First-principles data

We ran r2SCAN on scandium at the Σ11 (332)[1$\bar{1}$0] symmetric tilt boundary of body-centered cubic Mo (1 solute atom per 0.93 nm²) (remark: only its sign was checked against measurements) and found that its Rice-Wang change in the work of separation per solute atom (negative if embrittling) (solute at its most stable site on either fracture surface) is -1.00 eV and its change in the work of separation per area (solute at its most stable site on either fracture surface) is -0.17 J/m².
We ran r2SCAN on Pd solute at the Σ9(114)[1$\bar{1}$0] STGB in fcc Cu (1 solute atom per 1.08 nm²) (remark: only its sign was checked against measurements) and found that its Rice-Wang change in the work of separation per solute atom (negative if embrittling) (solute at its most stable site on either fracture surface) is 0.07 eV and its change in the work of separation per area (solute at its most stable site on either fracture surface) is 0.01 J/m².